Calculated properties

1. a-InGaZnO4 (low density, 5.53 g/cc), O atom (bonded to 2 In and 1 Ga; 2.54 Å from the defect) at interstitial H (charge +1; as a hydroxyl; nearest metals In at 2.7 Å, In at 2.7 Å, Ga at 2.9 Å, In at 3.6 Å and Ga at 4.0 Å): HSE06 on r2SCAN geometries (remark: such values missed their lab check; a learned potential made the glass) ¹⁷O quadrupolar coupling constant C_Q 4.55 MHz
2. a-InGaZnO (In:Ga:Zn = 1:1:2), O atom (bonded to 2 In and 1 Zn; 2.78 Å from the defect) at interstitial H (charge -1; as H on metal; nearest metals In at 1.8 Å, In at 1.9 Å, Zn at 2.2 Å, Zn at 2.9 Å and Zn at 3.2 Å): r2SCAN (remark: such values missed their lab check; a learned potential made the glass; usually not the lowest form at this charge; includes a lasting rearrangement of the glass) ¹⁷O quadrupolar coupling constant C_Q 4.72 MHz, quadrupole asymmetry parameter η 0.68
3. amorphous In-Ga oxide (In:Ga = 1:1), O atom (bonded to 4 In; 3.54 Å from the defect) at an O vacancy holding one H (charge -1; as H on metal; the missing O was bonded to 4 In; nearest metals In at 2.1 Å, In at 2.3 Å, In at 2.3 Å, In at 2.6 Å and Ga at 3.1 Å): HSE06 on r2SCAN geometries (remark: such values missed their lab check; a learned potential made the glass; it may ionize in a larger cell; metals trap two of the electrons, and in HSE06 such forms are almost never as stable as charge +1) ¹⁷O quadrupolar coupling constant C_Q 2.17 MHz
4. a-InGaZnO (In:Ga:Zn = 1:3:6), O atom (bonded to 1 In, 1 Ga and 1 Zn; 3.73 Å from the defect) at an O vacancy holding one H (charge -1; as H on metal; the missing O was bonded to 1 Ga and 2 Zn; nearest metals Ga at 1.5 Å, Zn at 1.7 Å, Zn at 1.8 Å, Zn at 2.7 Å and Ga at 3.3 Å): r2SCAN (remark: such values missed their lab check; a learned potential made the glass; metals trap two of the electrons, and in HSE06 such forms are almost never as stable as charge +1) ¹⁷O quadrupolar coupling constant C_Q 4.82 MHz, quadrupole asymmetry parameter η 0.46